Simulation summary

Within HSE06@PBE, monoclinic zinc metasilicate (ZnSiO3) (space group C2/m) is found to have a calculated energy gap of 4.38 eV.
Within HSE06, Cu2CoSnSe4 (space group C2) is found to have a net magnetic moment μ of 0.00 μ_B/atom.